Simulation summary

Calculations on Mo((CH3)3CN)2(N(CH3)2)2 adsorbed on Mo(110) precovered with 3.4 N(CH3)2 per nm² (simulation cell of 1.75 nm² in the surface plane) with RPBE//rev-vdW-DF2 (remark: the same calculation in rev-vdW-DF2 missed its lab check on clean surfaces) yield an adsorption energy E_ads (negative = bound) of 1.30 eV.

With rev-vdW-DF2//r²SCAN+rVV10, we obtain for CH4 adsorbed at the a-Si3N4 surface with 4.3 nm⁻² NH2 and 4.3 nm⁻² NH (non-dissociative adsorption, θ = 0.86 nm⁻²) (remark: not checked against measurements; one small patch, and a learned potential made the glass; the surface is metastable, as it has a lower form) an adsorption energy (negative if bound) of -0.18 eV.

With RPA@PBEsol//r²SCAN+rVV10, we obtain for SiCl4 adsorbed on Cl-terminated Si(100)-(2×1) with one Cl per dimer atom (non-dissociative adsorption, θ = 0.85 nm⁻²) (remark: not checked against measurements) an adsorption energy (negative if bound) of -0.23 eV.

With HSE06-D3//r²SCAN+rVV10, we obtain for N2H4/chlorinated rutile-TiO2(110) (Cl_t 2.6 nm⁻², Cl_br 2.6 nm⁻²) (non-dissociative adsorption, θ = 0.87 nm⁻²) (remark: not checked against measurements; depends on the slab's thickness) an adsorption energy (negative if bound) of -2.23 eV.

With rev-vdW-DF2, we obtain for MoOCl4 on Mo/N-terminated β-Mo2N(001) (remark: this method missed its lab check; some starts fell apart, so it may be short-lived) an adsorption energy E_ads (negative = bound) of -6.29 eV and an energy of formation from Mo(s), HCl(g), H2O(g) and H2(g) of -7.09 eV.

Calculations on TiCl4 adsorbed on hydroxylated monoclinic ZrO2(001), with 7.5 bridging OH per nm² (coverage 0.93 per nm², intact) with r²SCAN+rVV10 (remark: not checked against measurements; at best metastable, as a reacted form is lower in r2SCAN+rVV10) yield an adsorption energy (negative if bound) of -2.15 eV.

With HSE06-D3//r²SCAN+rVV10, we obtain for SiH2(ads) on a-SiO2, OH site density 4.1 /nm² (non-dissociative adsorption, θ = 0.69 nm⁻²) (remark: the same calculation in r2SCAN+rVV10 missed its lab check; one small patch, and a learned potential made the glass; the surface is metastable, as it has a lower form; at best metastable, as a reacted form is lower in r2SCAN+rVV10) an adsorption energy (negative if bound) of -1.35 eV.

Calculations on SiH3Cl(ads) on a-Al2O3, OH site density 7.2 /nm² (non-dissociative adsorption, θ = 0.90 nm⁻²) with r²SCAN+rVV10 (remark: not checked against measurements; one small patch, and a learned potential made the glass; the surface is metastable, as it has a lower form; a bond of the surface opens) yield an adsorption energy (negative if bound) of -1.06 eV.

Calculations on SiH2Cl2 on NH-terminated θ-TaN(0001), a complete NH layer occupying the next N sites (non-dissociative adsorption, θ = 1.12 nm⁻²) with vdW-DF2 (remark: not checked against measurements; an idealized termination) yield an adsorption energy (negative if bound) of -0.34 eV.

Calculations on N2O adsorbed on Ru(0001) precovered with 1.9 (EtCp) per nm² (1.59 nm² cell) with optB88-vdW//rev-vdW-DF2 (remark: the same calculation in rev-vdW-DF2 missed its lab check on clean surfaces) yield an adsorption energy E_ads (negative = bound) of -1.57 eV.

With r²SCAN+rVV10//rev-vdW-DF2, we obtain for adsorbed CH3C(O)CHCCH2 on Al/Sc-terminated Al3Sc(111) (remark: the same calculation in rev-vdW-DF2 missed its lab check) an adsorption energy E_ads (negative = bound) of -3.47 eV and a formation energy w.r.t. CH4(g) + H2O(g) + H2(g) of 4.65 eV.

With ωB97M-V//r²SCAN+rVV10, we obtain for SiBr4(ads) on a-HfO2, OH site density 6.7 /nm² (non-dissociative adsorption, θ = 0.84 nm⁻²) (remark: not checked against measurements; one small patch, and a learned potential made the glass; at best metastable, as a reacted form is lower in r2SCAN+rVV10) an adsorption energy (negative if bound) of -1.65 eV.